Compound & Symmetry & Theory & Remark & Result \\
\hline
film of monoclinic TiO(20$\bar{1}$) on tetragonal PbTiO$_{3}$(100) & - & r2SCAN+rVV10 & - & minimum distance across the interface d$_{min}$ 1.99 Å; interfacial dipole shift -0.788 eV \\
KOCN & Ima2 & r2SCAN & - & atomic volume 15.9 Å^3/atom \\
film of tetragonal TeO$_{2}$(101) on cubic CdO(100) & - & r2SCAN+rVV10 & - & W$_{sep}$ 0.757 J m-2; minimum distance across the interface d$_{min}$ 2.09 Å; interfacial dipole shift 0.574 eV \\
tetragonal Pt$_{2}$Si(101)/tetragonal Sr$_{2}$ZnN$_{2}$(110) & - & r2SCAN+rVV10 with HSE06 band edges & this method failed a lab check: a barrier's change between two metals on one substrate & n-type Schottky barrier 0.499 eV; p-type Schottky barrier 1.12 eV \\
film of monoclinic Ca$_{3}$V$_{2}$O$_{8}$(100) on trigonal SiO$_{2}$(10$\bar{1}$0) & - & r2SCAN+rVV10 & - & minimum distance across the interface d$_{min}$ 1.62 Å \\
film of cubic SrPd$_{2}$(111) on cubic Rb$_{2}$Se(111) & - & r2SCAN+rVV10 & this method failed a lab check: work of separation & W$_{sep}$ 0.982 J m-2 \\
orthorhombic RuAs$_{2}$(001) deposited on tetragonal HfO$_{2}$(101) & - & r2SCAN+rVV10 with HSE06 band edges & - & valence band offset (RuAs$_{2}$ relative to HfO$_{2}$) 3.81 eV; conduction band offset (RuAs$_{2}$ relative to HfO$_{2}$) -1.49 eV \\
P21/m V2O5(001) on R-3m Ca2PI(0001) & - & r2SCAN+rVV10 & - & W$_{sep}$ 0.534 J m-2; minimum distance across the interface d$_{min}$ 2.25 Å; interfacial dipole shift 2.52 eV \\